Computed values

formula	system	functional	remark	result
amorphous InGaZnO<sub>4</sub> with a low mass density of 5.24 g cm⁻³	O atom (bonded to 3 In and 1 Zn; to 2 In and 2 Zn without the defect; 3.03 Å from the defect) at an O vacancy holding one H (charge -1; as H on metal; the missing O was bonded to 2 In and 1 Zn; nearest metals In at 1.6 Å, In at 1.8 Å, Zn at 2.2 Å, Zn at 2.6 Å and In at 3.4 Å)	r²SCAN	such values missed their lab check; a learned potential made the glass; metals trap two of the electrons, and in HSE06 such forms are almost never as stable as charge +1	quadrupole coupling C_Q of ¹⁷O 2.18 MHz; field-gradient asymmetry η 0.70
In-Zn-O in the amorphous phase (In:Zn at. ratio 1:3)	O atom (bonded to 1 In and 3 Zn; 3.02 Å from the defect) at an O vacancy holding two H (charge 0; as two H on metals; the missing O was bonded to 1 In and 3 Zn; nearest metals Zn at 2.1 Å, Zn at 2.1 Å, Zn at 2.3 Å, In at 2.3 Å and Zn at 3.2 Å)	HSE06 on r2SCAN geometries	such values missed their lab check; a learned potential made the glass	quadrupole coupling C_Q of ¹⁷O -1.47 MHz